SiSe2 [P21/c], Ir at the Si position (site 2 of 2), 1 in 8 | r²SCAN+D3(BJ) | largest spin moment on one atom: 0.496 μB
double perovskite MgLa2IrO6, (010) slab, 11.2 Å film | HSE06 hybrid DFT | largest spin moment on one atom: 0.556 μB